We ran rev-vdW-DF2 on the Cl-transfer step from adsorbed SiCl(CH3)3 to the Mo(110) surface, SiCl(CH3)3* → Si(CH3)3* + Cl* and found that its Si-Cl distance in the transition state (breaking bond) is 2.46 Å, its magnitude of the transition state's imaginary frequency (rigid slab) is 133 cm-1, its net Bader charge on the adsorbate in the transition state is -0.24 e and its zero-point correction to the forward barrier is -0.01 eV.
When SiCl3F_ads → SiCl2F_ads + Cl_ads on silicon-terminated tetragonal MoSi2(112) is calculated with rev-vdW-DF2, the Si-Cl distance in the transition state (breaking bond) is 2.19 Å, the magnitude of the transition state's imaginary frequency (rigid slab) is 39 cm-1, the net Bader charge on the adsorbate in the transition state is -0.44 e and the zero-point correction to the forward barrier is -0.03 eV.
When the Cl-transfer step from adsorbed SiCl4 to the W(110) surface, SiCl4* → SiCl3* + Cl* is calculated with rev-vdW-DF2 (remark: the saddle is mainly another motion than the bond's breaking), the Si-Cl distance in the transition state (breaking bond) is 2.08 Å, the magnitude of the transition state's imaginary frequency (rigid slab) is 128 cm-1, the net Bader charge on the adsorbate in the transition state is -0.26 e and the zero-point correction to the forward barrier is -0.01 eV.
When the reaction SiHCl3* → SiHCl2* + Cl* on Si-terminated HfSi(210) (axes b < c < a) is calculated with rev-vdW-DF2 (remark: the barrier may be too low, as DFT didn't follow the whole path; it probably has a faster way to split), the Si-Cl distance in the transition state (breaking bond) is 2.90 Å, the magnitude of the transition state's imaginary frequency (rigid slab) is 33 cm-1, the net Bader charge on the adsorbate in the transition state is -1.18 e and the zero-point correction to the forward barrier is 0.01 eV.